DFT results

formula & symmetry & case & functional & remark & result & measured \\
\hline
Ba$_2$SrCaAg & P4/mmm & - & PET-OMat-S (machine-learned potential) & without LO-TO splitting & highest zone-center phonon 187 cm-1 & - \\
Cu2LaSc & P4/mmm & on the lattice of LaScZn2 & BEEF-vdW & - & lowest optical phonon at the zone centre (negative if imaginary) 89.58 cm⁻¹ & - \\
InGa$_2$BAs$_4$ & R3m & ε$_{biax}$ = -2.4% in the (0001) plane, all other strains zero & v2-sregTM & - & calculated band gap 0.0 eV & - \\
PtTeO4 & I-4 & - & MACE-MPA-0 (machine-learned potential) & - & bulk modulus 34 GPa & - \\
Mg$_4$Cd$_2$Te$_3$S$_3$ & P1 & - & r²SCAN & - & volume 28 Å³/atom & - \\
FeCo$_2$Ga & Fm$\bar{3}$m & under uniaxial strain of +1.5% in the [111] direction & r²SCAN & - & lowest optical phonon at the zone centre (negative if imaginary) 213.9 cm⁻¹ & - \\
Ag2GeS3 & Cmc21 & - & HSE06 & - & formation energy -0.3 eV/atom & formation enthalpy = -198 kJ/mol (298 K, EMF) \\
Co$_5$Al & Cmmm & - & MACE-MPA-0 (machine-learned potential) & - & lowest optical phonon at the zone centre (negative if imaginary) 137.3 cm⁻¹ & - \\
CdAlSbSe & R3m & - & r2SCAN-L & - & volume 29 Å³/atom & - \\
Ru$_5$Si & P2/m & - & PBEsol & - & volume 13 Å³/atom & - \\
Ti2V2Pt & I4/mmm & - & GAM & - & density of states within about 0.2 eV of the Fermi level 1.052 states/eV per atom & - \\
Cu3RhAl4 & Im-3m & - & r²SCAN & - & volume 13 Å³/atom & - \\
Rh3Cd2Sb & P-3m1 & - & PBEsol & - & lowest optical phonon at the zone centre (negative if imaginary) 84.84 cm⁻¹ & - \\
SrLaPSe & R3m & - & r²SCAN & - & lattice constant a 4.363 Å; lattice constant c 21.53 Å; density 4.721 g/cm³; mean distance to the nearest neighbour 3.040 Å; mean distance from Se to its 6 nearest neighbours 3.158 Å & - \\
SnSi$_4$Ge$_2$C & Pm & ε$_{biax}$ = +2% in the (001) plane, all other strains zero & PET-OMAD-S (machine-learned potential) & - & lowest optical phonon at the zone centre (negative if imaginary) 65.93 cm⁻¹ & - \\
Rb$_2$SnCl$_2$I$_4$ & C2/m & - & PBEsol & - & hole mass (harmonic mean over directions) 0.788 m_e & - \\
Cu$_2$NiPt & P4/mmm & at the lattice parameters of Cu$_2$NiCo & PBEsol & - & mean Fermi velocity 2.762 10⁵ m/s; largest spin moment on one atom 0.000 μB & - \\
K$_2$BaTa$_2$O$_7$ & I4/mmm & at 4 GPa & HSE06 & - & calculated smallest direct gap 3.966 eV & - \\
Cs2RbKI4 & Cmmm & - & PBEsol & - & mean electronic relative permittivity 2.883; long-wavelength refractive index (mean over directions) 1.698 & - \\
ZnAu$_2$Sn & Fm$\bar{3}$m & at the lattice parameters of MgAu$_2$Sn & r2SCAN+rVV10 & - & calculated band gap 0.0 eV & - \\
Ta$_2$Se$_3$ & P2$_1$/m & - & PET-OMat-S (machine-learned potential) & - & lowest optical phonon at the zone centre (negative if imaginary) 65.56 cm⁻¹ & - \\
alpha-ThSi2-type lanthanum disilicide & I4$_1$/amd & - & PET-MAD-S 1.6 (machine-learned potential) & - & lowest optical phonon at the zone centre (negative if imaginary) 103.2 cm⁻¹ & - \\
ZrSn$_3$O$_8$ & I$\bar{4}$2m & - & PBEsol & doubtful: the cell and its end members may not have kept one structure & energy of mixing from ZrO2 and SnO2 in the P42/nmc structure -5.383 meV/atom & - \\
MgCd4O5 & I-4 & -2.25% uniaxial strain along [001] & r²SCAN & - & lowest optical phonon at the zone centre (negative if imaginary) 80.52 cm⁻¹ & - \\